Calculated properties

θ-CuAl₂ (101)[010] symmetric tilt grain boundary with Ag replacing Al, segregant areal density 1.08 nm^-2; GGA-PBEsol (remark: not checked against measurements; a lower structure of the clean boundary exists); energy of segregation from the same kind of site in bulk CuAl₂ to the most stable site (negative if bound): -0.22 eV